## Nb₂Cu₃Ti (P6₃/mmc)
MACE-MPA-0 (machine-learned potential) results
G_VRH: 46.50 GPa
Hill Young's modulus EH: 125.8 GPa
elastic constant C11: 215.7 GPa
elastic constant C12: 125.6 GPa
elastic constant C13: 99.10 GPa
elastic constant C33: 206.4 GPa

## Y₂PbSi (Amm2)
MACE-MPA-0 (machine-learned potential) results
G_VRH: 40.73 GPa
Hill Young's modulus EH: 101.4 GPa
Poisson's ratio νH in the Hill approximation: 0.244
longitudinal wave speed cL in a polycrystal: 4.253 km s⁻¹
transverse elastic wave velocity in the polycrystal: 2.474 km s⁻¹
elastic Debye temperature θD: 276.7 K

## MnNi₅ (Cmmm)
SevenNet-l3i5 (machine-learned potential) results
G_VRH: 78.35 GPa
Hill Young's modulus EH: 203.9 GPa
Poisson's ratio νH in the Hill approximation: 0.301
longitudinal wave speed cL in a polycrystal: 5.601 km s⁻¹
transverse elastic wave velocity in the polycrystal: 2.986 km s⁻¹
elastic Debye temperature θD: 447.0 K

## Mg₆RuS₆O₂ (I4/mmm)
PET-OMat-S (machine-learned potential) results
G_VRH: 47.41 GPa
Hill Young's modulus EH: 115.6 GPa
elastic constant C11: 127.0 GPa
elastic constant C12: 34.98 GPa
elastic constant C13: 28.84 GPa
elastic constant C33: 184.5 GPa

## KRbCd₂Sb₂Cl₁₂ (C2)
PET-OMat-S (machine-learned potential) results
G_VRH: 5.18 GPa
Hill Young's modulus EH: 13.75 GPa
Poisson's ratio νH in the Hill approximation: 0.328
longitudinal wave speed cL in a polycrystal: 2.686 km s⁻¹
transverse elastic wave velocity in the polycrystal: 1.358 km s⁻¹
elastic Debye temperature θD: 140.7 K

## SrPd2CdAl (I-4m2), on the lattice of SrPd2GaAl
PET-OMat-S (machine-learned potential) results
G_VRH: 17.34 GPa
Hill Young's modulus EH: 48.93 GPa
elastic constant C11: 101.8 GPa
elastic constant C12: 76.25 GPa
elastic constant C13: 91.91 GPa
elastic constant C33: 132.2 GPa

## MgZnLa₂In₂ (Cmcm)
PET-OMat-S (machine-learned potential) results
G_VRH: 18.23 GPa
Hill Young's modulus EH: 48.02 GPa
ω_max(Γ) of the simulation cell: 255.4 cm⁻¹
ΔE vs. Immm order: 9.514 meV atom⁻¹
Poisson's ratio νH in the Hill approximation: 0.317
longitudinal wave speed cL in a polycrystal: 3.396 km s⁻¹

## PtNi7 (Cmmm)
PET-OMat-S (machine-learned potential) results
G_VRH: 88.65 GPa
Hill Young's modulus EH: 232.7 GPa
Poisson's ratio νH in the Hill approximation: 0.312
longitudinal wave speed cL in a polycrystal: 5.440 km s⁻¹
transverse elastic wave velocity in the polycrystal: 2.842 km s⁻¹
elastic Debye temperature θD: 419.9 K

## Ag₅NO₄Se (P4/nmm)
MACE-MPA-0 (machine-learned potential) results
G_VRH: 15.64 GPa
Hill Young's modulus EH: 42.66 GPa
elastic constant C11: 70.18 GPa
elastic constant C12: 44.64 GPa
elastic constant C13: 44.57 GPa
elastic constant C33: 62.04 GPa

## Nb₂WIrO₈ (Imm2)
PET-OMat-S (machine-learned potential) results
G_VRH: 86.30 GPa
Hill Young's modulus EH: 228.0 GPa
Poisson's ratio νH in the Hill approximation: 0.321
longitudinal wave speed cL in a polycrystal: 6.424 km s⁻¹
transverse elastic wave velocity in the polycrystal: 3.299 km s⁻¹
elastic Debye temperature θD: 479.9 K

## KCdN₃O₆ (R3)
DFT (PBEsol) results
G_VRH: 10.67 GPa
Hill Young's modulus EH: 28.80 GPa
elastic constant C11: 46.10 GPa
elastic constant C12: 25.23 GPa
elastic constant C13: 26.83 GPa

## In₂GaN₃ (P4̄m2)
PET-OMAD-S+D3(BJ) (machine-learned potential) results
G_VRH: 60.65 GPa
Hill Young's modulus EH: 160.5 GPa
elastic constant C11: 253.2 GPa
elastic constant C12: 71.01 GPa
elastic constant C13: 128.6 GPa
elastic constant C33: 201.0 GPa

## YRu2GaC (Cmcm)
PET-OMat-S (machine-learned potential) results
G_VRH: 47.67 GPa
Hill Young's modulus EH: 129.3 GPa
Poisson's ratio νH in the Hill approximation: 0.357
longitudinal wave speed cL in a polycrystal: 5.241 km s⁻¹
transverse elastic wave velocity in the polycrystal: 2.473 km s⁻¹
elastic Debye temperature θD: 329.6 K

## TiSnZrS₃Se₃ (R3)
SevenNet-l3i5+D3(BJ) (machine-learned potential) results
G_VRH: 20.19 GPa
Hill Young's modulus EH: 51.30 GPa
elastic constant C11: 100.7 GPa
elastic constant C12: 35.08 GPa
elastic constant C13: 16.47 GPa
elastic constant C33: 39.70 GPa

## K₂LiMnH₆ (P3̄m1)
DFT-LDA results
G_VRH: 11.74 GPa
Hill Young's modulus EH: 29.43 GPa
elastic constant C11: 45.36 GPa
elastic constant C12: 14.22 GPa
elastic constant C13: -2.15 GPa
elastic constant C33: 68.47 GPa

## GdSbSO₂ (Cm)
SevenNet-l3i5 (machine-learned potential) results
G_VRH: 19.09 GPa
Hill Young's modulus EH: 50.56 GPa
Poisson's ratio νH in the Hill approximation: 0.324
longitudinal wave speed cL in a polycrystal: 3.629 km s⁻¹
transverse elastic wave velocity in the polycrystal: 1.850 km s⁻¹
elastic Debye temperature θD: 225.8 K